Substitutional S on the Ge site (S<sub>Ge</sub>) in zinc-blende GeSi (ordered approximant, q = +1 defect with 1 unpaired e⁻) was studied in r2SCAN (remark: rough, as its electronic state depends on the k-points; its structure depends on the supercell's size), where its S off-centering distance d<sub>off</sub> equals 0.26 Å.
the reaction Ta(CH3)(NH2)Cl2* → Ta(NH2)Cl2* + CH3* on N-terminated ε-TaN(10-11) was studied in harmonic transition-state theory on r2SCAN+rVV10//rev-vdW-DF2 (remark: the same calculation in rev-vdW-DF2 missed its lab check on barriers; the barrier may be too low, as DFT didn't follow the whole path), where its log₁₀ of the forward rate constant k<sub>f</sub> (s⁻¹) at 200 °C equals 6.3, its log₁₀ of the forward rate constant k<sub>f</sub> (s⁻¹) at 300 °C equals 7.5, its log₁₀ of the forward rate constant k<sub>f</sub> (s⁻¹) at 400 °C equals 8.4 and its log10(k<sub>rev</sub>/s⁻¹) at 300 °C, per site at unit coverages equals 2.8.
Within LC-ωPBE-D3(BJ)/SMD//B3LYP-D4, the reaction of H<sub>2</sub>O<sub>2</sub> with GeH<sub>4</sub> in water to give H<sub>2</sub>O and GeH<sub>3</sub>(OH) (1 M undissociated species in pure water, implicit solvent only) (remark: checked against only a few measurements) is found to have a reaction free energy at 25 °C of -356.7 kJ/mol.
hcp Ru(0001) under a monolayer of hexagonal BN (surface area per cell: 101 Å²) was studied in r2SCAN + Boltzmann transport (remark: this method missed its lab check), where its fraction of drift momentum lost in surface scattering, 1 - p (0 if specular) equals 0.038 and its excess resistivity × film thickness per surface, thick-film limit equals 0.27 μΩ cm nm.
the reaction CH3CCH* → CH3CC* + H* on Ni(111) was studied in r2SCAN+rVV10//rev-vdW-DF2 (remark: the same calculation in rev-vdW-DF2 missed its lab check), where its forward barrier E<sub>a</sub>,fwd, referenced to the adsorbed reactant equals 1.06 eV and its TS energy vs. gas-phase reactant equals -1.81 eV.
the decomposition step of surface-bound cyclic CH(CH<sub>2</sub>CH<sub>3</sub>)CH<sub>2</sub>CH<sub>2</sub>CH<sub>2</sub>CH<sub>2</sub> to cyclic C(CH<sub>2</sub>CH<sub>3</sub>)CH<sub>2</sub>CH<sub>2</sub>CH<sub>2</sub>CH<sub>2</sub> plus adsorbed H on Ru(0001) was studied in optB88-vdW//rev-vdW-DF2 (remark: not checked against measurements), where its reaction energy E<sub>rxn</sub>, non-interacting separate adsorbates equals 0.23 eV.
the C_Si defect 5.1 Å beneath the Si/Ti-terminated (0001) surface of Ti<sub>5</sub>Si<sub>3</sub> was studied in rev-vdW-DF2, where its vertical offset of C above the highest atoms of the clean substrate equals -5.20 Å, its off-site relaxation distance of carbon equals 0.25 Å, its d<sub>min</sub>(C–Ti) equals 2.26 Å, its Bader charge on C equals -1.82 e and its maximum displacement of the host atoms equals 0.22 Å.
Within r2SCAN+rVV10//rev-vdW-DF2, Si(CH<sub>3</sub>)(N(C(CH<sub>3</sub>)(NCH<sub>3</sub>))(CH<sub>3</sub>)) adsorbed on the (0001) surface of cobalt (remark: the same calculation in rev-vdW-DF2 missed its lab check) is found to have an energy of formation from CH<sub>4</sub>(g), NH<sub>3</sub>(g), SiH<sub>4</sub>(g) and H<sub>2</sub>(g) of 2.94 eV.
The reaction Hf(NMe2)4 → Hf(NMe2)3* + NMe2* (Hf(NMe2)4 = tetrakis(dimethylamido)hafnium) at a full inhibitor layer of thiophene (bound by thiophene → C4H4S*; 2.7 per nm²) on bare W(110) (1.48 nm² cell) was studied in optB88-vdW//r2SCAN+rVV10 (remark: not checked against measurements; other bonds change too), where its energy change of reaction from isolated reactants to adsorbed products equals -0.96 eV.
Within CCSD(T)//ωB97X-D3(BJ), electron-impact polar dissociation of Al(O<sub>2</sub>CH) gas to O<sub>2</sub>CH⁻ + Al⁺ (remark: not checked against measurements) is found to have a 0 K thermochemical threshold energy of 7.90 eV.
Within ωB97M-V//ωB97X-D3(BJ), the gas-phase dissociation Ni(MeCp)2⁺ → Ni(MeCp) + MeCp⁺ (remark: not checked against measurements; a ground state's spin is unsure) is found to have a dissociation energy at 0 K of 5.12 eV.
Within r2SCAN+rVV10, the reaction [C2H2N3]* + Mo(CO)6 → [C2H2N3]Mo(CO)5* + CO at a full inhibitor layer of 1,2,4-triazole (bound by triazole + OH* → C2H2N3* + H2O; 2.7 per nm²), less one molecule per cell, on amorphous Al2O3 with 7.2 OH per nm² (1.11 nm² cell) (remark: not checked against measurements; one patch of a glass that a learned potential made; the slab has a lower form) is found to have an energy change of reaction from isolated reactants to adsorbed products of -0.16 eV.
Within rev-vdW-DF2 on r2SCAN+rVV10 geometries, one Ti atom on suspended single-layer 1H-MoTe<sub>2</sub> with two vertically aligned Te vacancies, one per face (remark: the same calculation in r2SCAN+rVV10 missed its lab check) is found to have an E<sub>bind</sub> at the most favourable binding site, free-atom reference, positive when bound of 5.17 eV, an E<sub>TS</sub> − E<sub>free</sub> atom for penetration through the sheet of -4.14 eV, an energy relative to an adatom on the pristine sheet at its deepest site of -3.21 eV and a relative energy of the pass-through transition state (zero: adatom on pristine sheet) of -2.18 eV.
Substitutional F on the O site (F<sub>O</sub>) in alpha-quartz SiO<sub>2</sub> (μ<sub>tot</sub>(q = +1) = 0 μB, μ<sub>tot</sub>(q = 0) = 1 μB) was studied in r2SCAN (remark: one charge is never the lowest (negative U); one vibration describes it poorly; from an extrapolated curve; such barriers missed their lab check, and real ones can be far lower), where its classical electron trapping barrier from configuration-coordinate potential energy curves, defect charge +1 before capture equals 0.50 eV, its Marcus-theory energy barrier to electron capture, initial charge +1 equals 0.15 eV and its ΔE<sub>b</sub> for h⁺ capture (Marcus), initial charge state 0 equals 0.07 eV.
Within harmonic transition-state theory on optB88-vdW//rev-vdW-DF2, CH<sub>2</sub>CHCHCCH<sub>2</sub>* dissociation to CH<sub>2</sub>CCHCCH<sub>2</sub>* and H* on NiSi(010) with mixed Ni/Si termination (indexed with b < a < c) (remark: the same calculation in rev-vdW-DF2 missed its lab check on barriers; only an estimate, as no saddle converged) is found to have a log₁₀ of the forward rate constant k<sub>f</sub> (s⁻¹) at 200 °C of 2.6, a log₁₀ of the forward rate constant k<sub>f</sub> (s⁻¹) at 300 °C of 4.4, a log₁₀ of the forward rate constant k<sub>f</sub> (s⁻¹) at 400 °C of 5.7, a log10(k<sub>rev</sub>/s⁻¹) at 300 °C, per site at unit coverages of 4.0 and a log10 γ at 300 °C, γ = reaction probability per gas-surface collision of 0.0.
An O atom (bonded to 4 In; 2.73 Å from the defect) at interstitial H (charge -1; as H on metal; nearest metals Zn at 1.7 Å, In at 1.8 Å, In at 3.1 Å, Zn at 3.1 Å and In at 3.3 Å) in amorphous In-Zn-O with In:Zn = 1:1 was studied in r2SCAN (remark: not checked against measurements; a learned potential made the glass; usually not the lowest form at this charge; includes a lasting rearrangement of the glass; without the cell's charged background, about 0.2 eV higher per unit of positive charge; with the core hole its sign may differ), where its initial-state chemical shift of the O 1s binding energy from its mean in the defect-free film equals 0.09 eV and its ΔE<sub>B</sub>(O 1s, initial state) with respect to the same site in the defect-free cell equals 0.14 eV.
K interstitial at the (111) coherent twin boundary in cubic Si [Fd-3m] (charge state +1) was studied in PBEsol on rescaled r2SCAN geometries (VASP) (remark: not checked against measurements), where its minimum segregation energy over the fault sites (E<sub>seg</sub> < 0 when bound) equals -1.479 eV.
the reaction SiHCH3* → CH3* + SiH* on Si-terminated tetragonal WSi2(112) was studied in harmonic transition-state theory on rev-vdW-DF2 (remark: this method missed its lab check on barriers; the surface itself rearranges), where its log₁₀ of the forward rate constant k<sub>f</sub> (s⁻¹) at 200 °C equals 1.8, its log₁₀ of the forward rate constant k<sub>f</sub> (s⁻¹) at 300 °C equals 3.6, its log₁₀ of the forward rate constant k<sub>f</sub> (s⁻¹) at 400 °C equals 5.0 and its log10(k<sub>rev</sub>/s⁻¹) at 300 °C, per site at unit coverages equals 1.5.
Within r2SCAN, an In atom (with a share of the trapped electrons; neighbours O at 2.14, 2.14, 2.15 and 2.16 Å; nearest metal In at 3.13 Å; 1.84 Å from the defect) at an O vacancy (charge 0; the missing O was bonded to 3 In; nearest metals In at 1.8 Å, In at 2.3 Å, In at 2.3 Å, In at 3.1 Å and In at 3.6 Å) in amorphous In-Ga-Zn oxide (In:Ga:Zn = 10:1:1) (remark: a learned potential made the glass; it may ionize in a larger cell) is found to have a defect-induced increase in the s-electron population of the atom's sphere of 0.09.
Within rev-vdW-DF2, the reaction chain-C6* → CCCCC* + C* on Si-terminated IrSi(011) (axes b < a < c) (chain-C6: a chain of bare carbon atoms) (remark: not checked against measurements) is found to have a reaction energy E<sub>rxn</sub>, non-interacting separate adsorbates of 1.15 eV.
Within HSE06 on r2SCAN geometries, an O atom (bonded to 2 Ga and 1 Zn; 2.46 Å from the defect) at an O vacancy holding one H (charge -1; as H on metal; the missing O was bonded to 2 In and 1 Ga; nearest metals In at 1.4 Å, In at 2.1 Å, Ga at 2.7 Å, Ga at 3.2 Å and Zn at 3.2 Å) in a-InGaZnO<sub>4</sub> at a low density of 5.53 g/cm³ (remark: such values missed their lab check; a learned potential made the glass; it may ionize in a larger cell; metals trap two of the electrons, and in HSE06 such forms are almost never as stable as charge +1) is found to have a C_Q(¹⁷O) of -4.17 MHz.
gaseous Ge(OH)⁻ (anion of: hydroxogermanium) was studied in ωB97M-V//ωB97X-D3(BJ), where its ground-state spin multiplicity (2S + 1) equals 3.
Within HSE06, polar o-Hf<sub>0.5</sub>Zr<sub>0.5</sub>O<sub>2</sub> with 25% of the cations replaced by Ce (unstressed, one Hf<sub>12</sub>Zr<sub>12</sub>Ce<sub>8</sub>O<sub>64</sub> special quasi-random structure, single-domain, long axis labelled 1, positive 3 along the polarization relative to the fluorite parent phase) (remark: not checked against measurements; the polar phase is strongly distorted) is found to have an elastic constant C<sub>44</sub> of 78 GPa, an elastic constant C<sub>55</sub> of 63 GPa and an elastic constant C<sub>66</sub> of 95 GPa.
the reaction Ir(MeCp)(cod)* + O* → Ir(cod)* + cyclo[C(CH3)(O)CHCHCHCH]* on Ir(211) (cod: 1,5-cyclooctadiene) was studied in RPBE//rev-vdW-DF2 (remark: this method puts whole depositions too far uphill), where its reaction energy E<sub>rxn</sub>, non-interacting separate adsorbates equals -1.22 eV.
Within PBEsol, cubic titanium nitride (TiN) [Fm-3m] (stretched along [221], otherwise unconstrained) is found to have a true stress at 1% elongation of 4.53 GPa, a true stress at 2.5% elongation of 11.0 GPa, a true stress at 5% elongation of 21.1 GPa, a true stress at 7.5% elongation of 30.3 GPa, a true stress at 10% elongation of 38.4 GPa and a true stress at 12.5% elongation of 45.2 GPa.
Within HSE06, substitutional As on the O site (As<sub>O</sub>) in B4 ZnO (charge +1, spin 1, about C1 symmetry, nucleus: O with 4 Zn at 1.93 to 2.00 Å, 3.26 Å from the atom with the most spin, mean of 3 alike) is found to have an isotropic part of the ¹⁷O hyperfine tensor of -9.54 MHz, an anisotropic ¹⁷O hyperfine coupling constant b (A∥ = a + 2b) of -4.52 MHz, a quadrupolar coupling constant χ of oxygen-17 of -1.00 MHz, a quadrupolar asymmetry parameter η<sub>Q</sub> of 0.22, a Voronoi atomic spin population ρ of 0.055 electrons and a net s-electron spin within the atom's projector augmented-wave sphere of 0.003 electrons.
Within rev-vdW-DF2, the reaction MoO2(CH3C(O)CC(CH3)O)(acac)* → MoO2(acac)* + CH3C(O)CC(CH3)O* on Mo(110) (acac: acetylacetonate) (remark: this method missed its lab check; close to its periodic image, so may depend on the cell's size; the barrier may be too low, as DFT didn't follow the whole path; the barrier may be far too high, as the path may not begin at the reactant's lowest pose) is found to have a forward barrier E<sub>a</sub>,fwd, referenced to the adsorbed reactant of 0.70 eV.
An O atom (bonded to 3 In at 2.07 to 2.12 Å) in amorphous In-Ga-Zn oxide (In:Ga:Zn = 5:1:3) (defect-free, quenched sample 3) was studied in HSE06 on r2SCAN geometries (remark: such values missed their lab check; a learned potential made the glass), where its C_Q(¹⁷O) equals 5.19 MHz.
one O2 molecule on free-standing graphene with a six-atom hole (one ring) whose 6 rim atoms are replaced by O (in its physisorption well on the way in) was studied in rev-vdW-DF2 on r2SCAN+rVV10 geometries, where its total magnetic moment μ<sub>tot</sub> (spin contribution) equals 2 μB.
a Pca2_1 Hf<sub>0.5</sub>Zr<sub>0.5</sub>O<sub>2</sub> (101) slab in vacuum (8 cation layers) (P<sub>s</sub> along c, interleaved Hf and Zr atomic layers, each surface carrying 1 H<sub>2</sub>O and the positive one donating 1 H⁺ to the negative one, counts per 37 Å² cell) was studied in r2SCAN+rVV10 (remark: not checked against measurements; sensitive to the arrangement of H; the k-mesh can miss a band edge), where its ionisation potential at the positive polar surface equals 6.26 eV, its ionization potential of the negatively polarized surface equals 6.55 eV, its EA (positive polar face) equals 1.88 eV, its electron affinity χ of the negatively poled surface equals 2.17 eV and its calculated bandgap energy (counting any surface states) equals 4.38 eV.
Within PBEsol, O-for-N substitution in the TiN(001)/a-HfO<sub>2</sub>/TiN(001) stack (4.2 angstrom beneath interface no. 1 within the electrode, bonding partners 6 Ti, 8.6×10¹³ per square centimetre) (remark: one site in one model; only its sign was checked against measurements) is found to have an electron barrier shift (positive for an increase in effective work function) of 0.00 eV.
a surface Al vacancy on Al-terminated ScAl(100) (CsCl structure) (unreconstructed surface, lowest-energy termination) was studied in r2SCAN + transition-state theory with r2SCAN vibrations (remark: this method missed its lab check on pure metals' adatoms; uses lower magnetic states in which it wasn't relaxed), where its log10 D<sub>defect</sub> (cm²/s) at 300 °C equals -12.7, its log10 surface mass diffusivity δD [cm³/s], stoichiometric crystal, 100 °C equals -31.8, its log10 surface mass diffusivity δD [cm³/s], stoichiometric crystal, 300 °C equals -23.9 and its log10 surface mass diffusivity δD [cm³/s], stoichiometric crystal, 400 °C equals -21.6.